| crystal | space group | system | functional | remark | result |
|---|---|---|---|---|---|
| indium gallium zinc oxide InGaZnO4 | P2/m | W_In-F_i complex, Ga and Zn ordered in rows, charge +1, spin 1/2, on the In site with 6 O at a mean 2.19 Å, about Cs symmetry, nucleus: In with 6 O at 2.12 to 2.32 Å, 3.32 Å from the atom with the most spin, mean of 2 alike | r2SCAN on HSE06 geometries | sensitive to the k-mesh; the sign means little, as η is near 1 | CQ(¹¹⁵In) 177 MHz |
| monoclinic HfO2 | P21/c | In on Hf's site next to Zr on Hf's site, charge +1, spin 1, about C1 symmetry, nucleus: In with 6 O at 2.08 to 2.33 Å, part of the defect, 2.2 Å from the atom with the most spin | PBEsol on HSE06 geometries | - | CQ(¹¹⁵In) 124 MHz; ∫(ρ↑ − ρ↓) dV over the atom's Voronoi cell 0.000 electrons |
| bixbyite In2O3 | Ia-3 | Cd on In's site, charge +1, spin 1, on the In site with 6 O at a mean 2.19 Å, about C2 symmetry, nucleus: In with 6 O at 2.12 to 2.29 Å, 2.29 Å from the atom with the most spin, mean of 2 alike | r2SCAN on HSE06 geometries | a lower, rearranged state exists | CQ(¹¹⁵In) 172 MHz; ∫(ρ↑ − ρ↓) dV over the atom's Voronoi cell -0.005 electrons |
| wurtzite GaN | - | Cd_Ga-In_Ga complex, charge 0, spin 1/2, about Cs symmetry, nucleus: In with 4 N at 2.10 to 2.11 Å, part of the defect, 5.15 Å from the atom with the most spin | DD-PBE0 on HSE06 geometries | - | CQ(¹¹⁵In) 49.2 MHz; ∫(ρ↑ − ρ↓) dV over the atom's Voronoi cell 0.002 electrons |